According to r2SCAN, Rh5Ge2Si (space group Pbam) has a colour CIELAB (L*) of 80, a colour CIELAB (a*) of 0.00, a colour CIELAB (b*) of 4 and a colour CIELAB (C*) of 4.
According to r2SCAN+U, NaTl₂UCl₆ (space group C2/m) has an energy above hull of 38 meV/atom and a density of 4.77 g/cm³.
At the r2SCAN+rVV10 level, Y6Bi2AsTe3 (space group C2/m) shows a permittivity at 633 nm (ε1) of 6.9 and a permittivity at 633 nm (ε2) of 5.3.
At the r2SCAN+rVV10 level, UTi₃S₈ (space group C2/m) shows a formation energy of -1.51 eV per atom.